Computed values

1. a-SiO2 slab with 4.1 surface OH per nm², tricarbonyl(cycloheptatriene)molybdenum adsorbed on a full inhibitor layer of acetic acid (bound by AcOH + OH* → C2H3O2* + H2O; 3.4 per nm²), cell footprint 1.45 nm²: transition-state theory on HSE06-D3(BJ)//r2SCAN+rVV10 (remark: not checked against measurements; one patch of a glass that a learned potential made; the slab has a lower form; with estimated vibrations) Arrhenius activation energy of molecular desorption (250 °C) 0.66 eV, log10 of the rate constant of molecular desorption in s⁻¹ (150 °C) 10.0, log10 of the rate constant of molecular desorption in s⁻¹ (250 °C) 11.5, log10 of the rate constant of molecular desorption in s⁻¹ (350 °C) 12.6